First-principles data

HSE06 hybrid DFT run on orthorhombic TaVO5 (Pnma) finished: calculated widest gap near the Fermi level = 3.433 eV, calculated gap between filled and empty levels = 3.433 eV
HSE06@PBE run on HfZrO4 (P21/m) finished: calculated widest gap near the Fermi level = 6.255 eV, calculated gap between filled and empty levels = 6.255 eV